{"compound": "ZrTi3N (zirconium titanium nitride)", "space_group": "Pm-3m", "system": "neutral antisite titanium on the zirconium sublattice (TiZr), 35-atom supercell, elemental reference states", "method": "HSE06", "remark": "doubtful: it includes the strain energy of another functional's geometry", "formation energy E_f [eV]": -0.28}
{"compound": "LiLa2SbO6", "space_group": "P21/c", "system": "neutral Li vacancy, 40-atom cell, from the pure elements", "method": "GAM", "remark": "doubtful: it includes the strain energy of another functional's geometry", "formation energy E_f [eV]": 4.64}
{"compound": "CuBiIn4Se8 (copper bismuth indium selenide)", "space_group": "R3m", "system": "neutral vacancy on the indium sublattice (VIn) (4-fold site), 28-atom supercell, elemental reference states", "method": "LDA", "remark": "doubtful: it includes the strain energy of another functional's geometry", "formation energy E_f [eV]": 2.77}
{"compound": "Ag-Al compound Ag7Al", "space_group": "P-1", "system": "neutral vacancy on the silver sublattice (VAg) (site 3 of 4), silver-rich, 24 atoms/cell", "method": "PET-OMAD-S (machine-learned potential)", "formation energy E_f [eV]": 0.90}
{"compound": "Si7C2Ge5", "space_group": "C2", "system": "neutral vacancy on the carbon sublattice (VC), 56-atom supercell, elemental reference states", "method": "LDA", "remark": "doubtful: it includes the strain energy of another functional's geometry", "formation energy E_f [eV]": 1.73}
{"compound": "Mg-Ga-Al compound Mg5Ga4Al4", "space_group": "P-1", "system": "neutral vacancy on the magnesium sublattice (VMg) (4-fold site), 26-atom supercell, elemental reference states", "method": "PET-OMAD-S (machine-learned potential)", "formation energy E_f [eV]": 1.03}
{"compound": "K2YBiS4 (potassium yttrium bismuth sulfide)", "space_group": "P2/m", "system": "neutral vacancy on the potassium sublattice (VK) (site 1 of 2), 32-atom supercell, elemental reference states", "method": "r2SCAN+D3(BJ)-ATM", "formation energy E_f [eV]": 3.64}
{"compound": "Mg-Pt-Sn compound MgPtSn", "space_group": "F-43m", "system": "neutral magnesium self-interstitial (Mg_i), 24-atom supercell, elemental reference states", "method": "MS2", "remark": "doubtful: it includes the strain energy of another functional's geometry", "formation energy E_f [eV]": -0.39}
{"compound": "Sr-Mg-Pd-Ga compound SrMgPd2Ga", "space_group": "I-4m2", "system": "neutral strontium self-interstitial (Sr_i), 25-atom supercell, elemental reference states", "method": "PBEsol", "formation energy E_f [eV]": 2.44}
{"compound": "KHO", "space_group": "P21/c", "system": "neutral copper in an interstitial position (Cu_i), 24-atom supercell, elemental reference states", "method": "PBEsol", "remark": "doubtful: the cell isn't fully relaxed", "formation energy E_f [eV]": 3.69}
{"compound": "BaRuRhP2", "space_group": "I-4m2", "system": "neutral P vacancy, 25-atom cell, from the pure elements", "method": "PET-OMAD-S (machine-learned potential)", "formation energy E_f [eV]": 3.39}
{"compound": "PbZnS2", "space_group": "P3m1", "system": "neutral Pb vacancy (3-fold site), 32-atom cell, from the pure elements", "method": "PET-OMat-S+D3(BJ) (machine-learned potential)", "formation energy E_f [eV]": 3.14}